When a suspended (110)-oriented film, 1.09 nm in thickness, of Ir (iridium) (Fm-3m, no. 225) (8-atomic-layer slab, ordered H adsorption on the top side at a coverage of 9.5 × 10¹⁴ atoms/cm², conduction along [1-10] at 300 K) is calculated with PBEsol + non-self-consistent spin-orbit coupling on rescaled r2SCAN geometries (remark: not checked against measurements), the ballistic conductance per width (Fermi level shifted by -0.2 eV) is 18.0 G₀/nm, the ballistic conductance per width (Fermi level shifted by -0.1 eV) is 19.8 G₀/nm, the ballistic conductance per width (Fermi level shifted by +0.1 eV) is 20.3 G₀/nm and the ballistic conductance per width (Fermi level shifted by +0.2 eV) is 19.6 G₀/nm. When a free-standing 1.04 nm thick (100) film of RuAl (Pm-3m) (7 atomic layers, both faces Al-terminated, with 5.6 H atoms/nm² adsorbed in an ordered layer on the top face, 300 K, current along [011]) is calculated with PBEsol on rescaled r2SCAN geometries (remark: not checked against measurements), the ballistic conductance per width is 11.0 G₀/nm, the ballistic conductance per cross-sectional area is 0.816 ×10¹⁵ S/m², the ratio to the bulk's ballistic conductance per area is 0.595, the ratio to the bulk's conductivity (at the same constant relaxation time) is 0.498 and the ratio to the clean film's ballistic conductance (along the same crystal direction) is 1.04. When a suspended (010)-oriented film, 0.67 nm in thickness, of NiSi (nickel monosilicide) (Pnma, no. 62) (at 300 K, for charge transport in the [001] direction in a slab of 4 atomic planes) is calculated with PBEsol on rescaled r2SCAN geometries (remark: not checked against measurements), the ballistic conductance per width (Fermi level shifted by -0.2 eV) is 4.17 G₀/nm, the ballistic conductance per width (Fermi level shifted by -0.1 eV) is 3.82 G₀/nm, the ballistic conductance per width (Fermi level shifted by +0.1 eV) is 4.35 G₀/nm and the ballistic conductance per width (Fermi level shifted by +0.2 eV) is 4.53 G₀/nm. We ran DFT (r2SCAN) on a suspended (110)-oriented film, 3.04 nm in thickness, of NiAl (nickel monoaluminide) (Pm-3m, no. 221) (at 300 K, for charge transport in the [001] direction in a slab of 15 atomic planes) (remark: not checked against measurements) and found that its ballistic conductance per width is 36.9 G₀/nm, its ballistic conductance per cross-sectional area is 0.942 ×10¹⁵ S/m², its ratio to the bulk's ballistic conductance per area is 0.954 and its ratio to the bulk's conductivity (at the same constant relaxation time) is 0.843. We ran RPBE on rescaled r2SCAN geometries on a suspended (110)-oriented film, 1.06 nm in thickness, of IrAl (Pm-3m, no. 221) (5-atomic-layer slab, ordered Cl adsorption on the top side at a coverage of 7.9 × 10¹⁴ atoms/cm², conduction along [1-10] at 300 K) (remark: not checked against measurements; the adsorbed atoms are so close that they probably repel and overlap) and found that its ballistic conductance per width is 4.74 G₀/nm, its ballistic conductance per cross-sectional area is 0.343 ×10¹⁵ S/m², its ratio to the bulk's ballistic conductance per area is 1.07, its ratio to the bulk's conductivity (at the same constant relaxation time) is 0.664 and its ratio to the clean film's ballistic conductance (along the same crystal direction) is 0.649. When a suspended (0001)-oriented film, 1.75 nm in thickness, of MoP (molybdenum monophosphide) (P-6m2, no. 187) (11 atomic layers, Mo-terminated on both sides, ordered O adlayer of 5.5 atoms/nm² on the top surface, T = 300 K, transport along [1-100]) is calculated with PBEsol on rescaled r2SCAN geometries (remark: not checked against measurements), the ballistic conductance per width (Fermi level shifted by -0.2 eV) is 12.6 G₀/nm, the ballistic conductance per width (Fermi level shifted by -0.1 eV) is 12.6 G₀/nm, the ballistic conductance per width (Fermi level shifted by +0.1 eV) is 12.2 G₀/nm and the ballistic conductance per width (Fermi level shifted by +0.2 eV) is 12.3 G₀/nm. We ran RPBE on rescaled r2SCAN geometries on a free-standing 1.72 nm thick (110) film of PtAl (P213) (30 atomic layers, both faces Al-terminated and cut 0.65 Å above the next Al/Pt layer, 300 K, current along [001]) (remark: not checked against measurements) and found that its ballistic conductance per width is 7.32 G₀/nm, its ballistic conductance per cross-sectional area is 0.324 ×10¹⁵ S/m², its ratio to the bulk's ballistic conductance per area is 1.40 and its ratio to the bulk's conductivity (at the same constant relaxation time) is 0.983. When a free-standing 1.19 nm thick (10-10) film of Os (P63/mmc) (10 atomic layers, both faces Os-terminated and cut 0.79 Å above the next layer, 300 K, current along [1-210]) is calculated with RPBE on rescaled r2SCAN geometries (remark: not checked against measurements; functionals differ widely on its moments), the ballistic conductance per width is 19.5 G₀/nm, the ballistic conductance per cross-sectional area is 1.26 ×10¹⁵ S/m², the ratio to the bulk's ballistic conductance per area is 1.08, the ratio to the bulk's conductivity (at the same constant relaxation time) is 0.804 and the share of the ballistic conductance in the majority spin channel is 49 %.